DFT results

the potassium cobalt telluride KCo2Te2 [Cmmm, No. 65] (double counting: fixed, kelvin: 600) was studied in PBEsol+DMFT at 600 K with a fixed double counting, paramagnetic, where its max. long-lived local moment m_z (DMFT, PM phase) equals 1.3 Bohr magnetons and its max. local √⟨m_z²⟩ (DMFT) equals 1.76 Bohr magnetons. the rubidium chromium fluoride Rb3CrF6 [Fm-3m, No. 225] (double counting: following, kelvin: 600) was studied in PBEsol+DMFT at 600 K, paramagnetic, where its max. long-lived local moment m_z (DMFT, PM phase) equals 2.9 Bohr magnetons and its max. local √⟨m_z²⟩ (DMFT) equals 3.00 Bohr magnetons.